Simulation summary

We ran HSE06 on an O vacancy–H complex near the amorphous Al2O3/bixbyite In2O3(001) interface (at a depth of 1.2 Å in amorphous Al2O3 from interface 1) (remark: one site in one model; shallow levels aren't counted; the passivant doesn't stay bonded at the defect; includes a wider rearrangement of the stack; its depth differs with its charge) and found that its energetically favored defect charge across the full bandgap of bixbyite In2O3 is 3 e.